Computed values

Sn₂Ge₂S₃Se (space group Cm, monoclinic) was studied in GGA-PBEsol, where its ΔE_f equals -0.35 eV/atom. Within HSE, IrLaSr (space group P3m1, trigonal) is found to have an elastic constant C33 of 28.24 GPa, an elastic constant C44 of 5.45 GPa, a Poisson's ratio (Hill) of 0.324, a polycrystalline P-wave velocity of 2.444 km/s, a transverse elastic wave velocity in the polycrystal of 1.248 km/s and a θ_D from the mean sound velocity of 125.7 K. TaRh2 (space group Cmcm) (on the lattice of TaPt2) was studied in PBEsol+DMFT, where its maximum dynamically screened moment of a d shell in the paramagnetic state equals 0.082 μ_B, its largest unscreened (instantaneous) d-shell local moment equals 1.258 μ_B and its QP mass enhancement equals 1.113. Within HSE, LiC₂S₂ (space group C2/m, monoclinic) is found to have a mean atomic volume of 19.1 Å^3/atom.